r²SCAN + spin-orbit coupling gives Ag2PO3F (space group C2/c, #15) (remark: The undoped crystal's own electrons and holes change the coefficient by 10 μV/K or more up to 10¹⁸ per cm³ at 900 K, and the second set's often at heavier doping and lower temperature too. Those values hang on the gap, and on giving electrons and holes the same relaxation time. r2SCAN usually makes a gap too narrow. HSE06 gives these bands a gap of 2.65 eV; The holes are so heavy that they may hop rather than move in bands, which the calculation assumes) an intrinsic Seebeck coefficient along the direction of highest electrical conductivity at 900 K of -700 μV K⁻¹, a thermoelectric power of the undoped crystal along its second-best conducting axis at 900 K of -738 μV K⁻¹ and an undoped Seebeck coefficient along the third-best conducting direction at 900 K of -743 μV K⁻¹.
r²SCAN + spin-orbit coupling gives BaLaCuSe3 (space group Cmcm) an intrinsic Seebeck coefficient at 900 K of -470 μV K⁻¹.
HSE06 + spin-orbit coupling predicts that ordered In0.5Al0.5S (space group C2/c, #15) has an intrinsic Seebeck coefficient at 600 K of -197 μV K⁻¹ and an intrinsic Seebeck coefficient at 900 K of -151 μV K⁻¹.
r²SCAN + spin-orbit coupling gives Er2MgGe2 (space group P4/mbm) (remark: The undoped crystal's own electrons and holes change the coefficient by 10 μV/K or more up to 10²¹ per cm³ at 300 K, up to 10²¹ at 600 K and up to 10²¹ at 900 K, and the second set's often at heavier doping and lower temperature too. Those values hang on the overlap, and on giving electrons and holes the same relaxation time. r2SCAN can close a real gap. In the DFT code and without spin-orbit coupling, HSE06 gives these bands no gap) a Seebeck coefficient along a at zero doping and T = 300 K of 6 μV K⁻¹, a Seebeck coefficient along a at zero doping and T = 600 K of 13 μV K⁻¹, a Seebeck coefficient along a at zero doping and T = 900 K of 20 μV K⁻¹, an undoped thermopower at 300 K with ∇T along c of -2 μV K⁻¹, an undoped thermopower at 600 K with ∇T along c of -5 μV K⁻¹ and an undoped thermopower at 900 K with ∇T along c of -9 μV K⁻¹.
r²SCAN + spin-orbit coupling gives the barium silver scandium sulfide BaAgScS3 (space group P2_1/m, #11) (remark: The undoped crystal's own electrons and holes change the coefficient by 10 μV/K or more up to 10¹⁸ per cm³ at 900 K, and the second set's often at heavier doping and lower temperature too. Those values hang on the gap, and on giving electrons and holes the same relaxation time. r2SCAN usually makes a gap too narrow. HSE06 gives these bands a gap of 1.66 eV) an intrinsic Seebeck coefficient along the direction of highest electrical conductivity at 600 K of -49 μV K⁻¹, an intrinsic Seebeck coefficient along the direction of highest electrical conductivity at 900 K of -63 μV K⁻¹, a thermoelectric power of the undoped crystal along its second-best conducting axis at 600 K of -726 μV K⁻¹, a thermoelectric power of the undoped crystal along its second-best conducting axis at 900 K of -571 μV K⁻¹, an undoped Seebeck coefficient along the third-best conducting direction at 600 K of -127 μV K⁻¹ and an undoped Seebeck coefficient along the third-best conducting direction at 900 K of -92 μV K⁻¹.
r²SCAN + spin-orbit coupling gives β-LiAsSe2 (remark: The undoped crystal's own electrons and holes change the coefficient by 10 μV/K or more up to 10¹⁹ per cm³ at 900 K, and the second set's often at heavier doping and lower temperature too. Those values, of which some even have their sign reversed, hang on the gap, and on giving electrons and holes the same relaxation time. r2SCAN usually makes a gap too narrow. HSE06 gives these bands a gap of 1.21 eV) an intrinsic Seebeck coefficient along the direction of highest electrical conductivity at 600 K of -562 μV K⁻¹, an intrinsic Seebeck coefficient along the direction of highest electrical conductivity at 900 K of -423 μV K⁻¹, a thermoelectric power of the undoped crystal along its second-best conducting axis at 600 K of -22 μV K⁻¹, a thermoelectric power of the undoped crystal along its second-best conducting axis at 900 K of -100 μV K⁻¹, an undoped Seebeck coefficient along the third-best conducting direction at 600 K of 414 μV K⁻¹ and an undoped Seebeck coefficient along the third-best conducting direction at 900 K of 268 μV K⁻¹.
HSE06 + spin-orbit coupling predicts that SrZnSbF (space group P4/nmm) has an intrinsic Seebeck coefficient at 300 K of -207 μV K⁻¹, an intrinsic Seebeck coefficient at 600 K of -131 μV K⁻¹ and an intrinsic Seebeck coefficient at 900 K of -84 μV K⁻¹.
r²SCAN + spin-orbit coupling gives the calcium platinum oxide CaPt3O6 (space group Cmmm, #65) (remark: The undoped crystal's own electrons and holes change the coefficient by 10 μV/K or more up to 10¹⁸ per cm³ at 300 K, up to 10²⁰ at 600 K and up to 10²⁰ at 900 K, and the second set's often at heavier doping and lower temperature too. Those values hang on the gap, and on giving electrons and holes the same relaxation time. r2SCAN usually makes a gap too narrow. HSE06 gives these bands a gap of 1.02 eV) an intrinsic Seebeck coefficient at 300 K of 343 μV K⁻¹, an intrinsic Seebeck coefficient at 600 K of 208 μV K⁻¹ and an intrinsic Seebeck coefficient at 900 K of 150 μV K⁻¹.
HSE06 + spin-orbit coupling predicts that the bismuth indium telluride Bi3InTe6 (space group R3m, #160) has a Seebeck coefficient along a at zero doping and T = 300 K of -51 μV K⁻¹, a Seebeck coefficient along a at zero doping and T = 600 K of -56 μV K⁻¹ and a Seebeck coefficient along a at zero doping and T = 900 K of -72 μV K⁻¹.
r²SCAN + spin-orbit coupling gives the zirconium rhodium phosphide ZrRhP (space group Pnma, #62) (remark: The undoped crystal's own electrons and holes change the coefficient by 10 μV/K or more up to 10²¹ per cm³ at 300 K, up to 10²¹ at 600 K and up to 10²¹ at 900 K, and the second set's often at heavier doping and lower temperature too. Those values, of which some even have their sign reversed, hang on the overlap, and on giving electrons and holes the same relaxation time. r2SCAN can close a real gap. HSE06 gives these bands no gap) a Seebeck coefficient along a at zero doping and T = 300 K of 25 μV K⁻¹, a Seebeck coefficient along a at zero doping and T = 600 K of 9 μV K⁻¹, a Seebeck coefficient along a at zero doping and T = 900 K of 4 μV K⁻¹, an intrinsic Seebeck coefficient along the b axis at 300 K of 37 μV K⁻¹, an intrinsic Seebeck coefficient along the b axis at 600 K of 7 μV K⁻¹ and an intrinsic Seebeck coefficient along the b axis at 900 K of -9 μV K⁻¹.
HSE06 + spin-orbit coupling gives the cadmium zinc selenide Cd2ZnSe3 (space group Imm2, #44) a Seebeck coefficient along a at zero doping and T = 900 K of -600 μV K⁻¹, an intrinsic Seebeck coefficient along the b axis at 900 K of -692 μV K⁻¹ and an undoped thermopower at 900 K with ∇T along c of -651 μV K⁻¹.
r²SCAN + spin-orbit coupling gives BiCuSnS4 (space group Imma) (remark: The undoped crystal's own electrons and holes change the coefficient by 10 μV/K or more up to 10²⁰ per cm³ at 300 K, up to 10²⁰ at 600 K and up to 10²¹ at 900 K, and the second set's often at heavier doping and lower temperature too. Those values, of which some even have their sign reversed, hang on the overlap, and on giving electrons and holes the same relaxation time. r2SCAN can close a real gap. HSE06 gives these bands a gap of 0.29 eV) an intrinsic Seebeck coefficient at 300 K of -8 μV K⁻¹, an intrinsic Seebeck coefficient at 600 K of -36 μV K⁻¹ and an intrinsic Seebeck coefficient at 900 K of -55 μV K⁻¹.